Computed values

We ran hybrid DFT (HSE06) on CaZnGa₂Al in I4̄m2, tetragonal (ε_biax = +1.5% in the (001) plane) and found that its computed E_g is 0.00 eV. When Zn2TeSe in Cm (+2.4% biaxial strain in the (001) plane, other dimensions held) is calculated with Stillinger-Weber (force field), the energy relative to the unstrained structure is 11.64 meV per atom and the mean biaxial stress (tension positive) is 2.269 GPa.